PET-OMat-S (machine-learned potential) gives CoCd4 (I4/m) (+1.5% (001) biaxial strain) a cell volume per atom of 19.9 Å³ per atom.
HSE06+BSE predicts that layered antiperovskite Li7O2Br3 (I4/mmm) has a binding energy of the lowest zero-momentum exciton of 0.605 eV, a lowest bright exciton energy of 5.658 eV and a real part of the complex refractive index at 589 nm with excitonic effects of 2.008.
SCAN+rVV10 gives TlCs2Cl3 (Immm) (-0.75% (001) biaxial strain) a cell volume per atom of 37.7 Å³ per atom.
PBEsol gives CoV2C (R3m) a heat of formation of -0.30 eV per atom.
AM05 predicts that AlMn2V (Fm-3m) (remark: doubtful) has a cell volume per atom of 11.8 Å³ per atom.
HSE06 predicts that LaPt3Zn2 (P6/mmm) has an average DOS within approximately ±0.2 eV of the Fermi level of 0.261 states/eV per atom.
r²SCAN+D3(BJ) predicts that Sr4OSe3 (R-3m) (remark: without LO-TO splitting) has an ω_max(Γ) of 312 cm^-1.
HSE06 gives ScFrSe2 (R-3m) a conduction-band effective mass of 0.48 m₀.